DFT results

[r2SCAN] Ti₄InBiN₂ (P6̄m2): width of hyperbolic range = 0.00 eV, mean interband ε2 from 800 to 2500 nm = 37
[r2SCAN] Ca₂Pt₄InSi₃ (P4̄m2): width of hyperbolic range = 0.00 eV, mean interband ε2 from 800 to 2500 nm = 44